First-principles data

crystal  system  functional  remark  length of the newly formed Cl-Zn bond in the product [Å]
fluorinated wurtzite ZnO(101̄0) with 11.9 F/nm²  ligand transfer F* + SiCl4 → Cl* + SiFCl3, which hands Cl to a top Zn atom (originally bonded to 4 F and 1 O), 1.34 nm² surface cell  r²SCAN+rVV10  the surface is metastable, as it has a lower form  2.29